DFT results

W-Mo compound W₃Mo (space group Pm3̄n, No. 223), spin-orbit: if heavy
functional: Eliashberg theory (on r2SCAN's linear response, with PBEsol's spin-orbit correction)
superconducting temperature by isotropic Eliashberg theory: 0.0 K
superconducting temperature by anisotropic Eliashberg theory in r2SCAN, with any correction for spin-orbit coupling: 0.0 K
electron-phonon coupling λ: 0.26
logarithmic mean energy of the phonons that couple in r2SCAN, with any correction for spin-orbit coupling: 18.5 meV
Sommerfeld coefficient γ in r2SCAN, with any correction for spin-orbit coupling: 3.73 mJ/(mol K²)
product of λ and the phonons' mean square energy in r2SCAN, with any correction for spin-orbit coupling: 110 meV²